First-principles data

When near-interface V_O, a-Al₂O₃ on bixbyite In₂O₃(001) (mixed Al/In coordination (3 Al, 1 In), 1.1 Å inside a-Al₂O₃ from interface 2) is calculated with HSE (remark: one site in one model; one charge is only metastable; a nearby site is lower; a lower state of another sort isn't counted; not converged with the cell's size; a charge may be bound only by the small cell; a lower structure may be missing; this method missed its lab check; includes rebonding), the vertical level above valence band of bixbyite In2O3 (charge +1 to +2) is 2.36 eV, the Franck-Condon relaxation energy in charge state +2 after the vertical transition from +1 is 1.95 eV and the ΔQ between the relaxed geometries of charge states +2 and +1 is 14.4 amu^½ Å.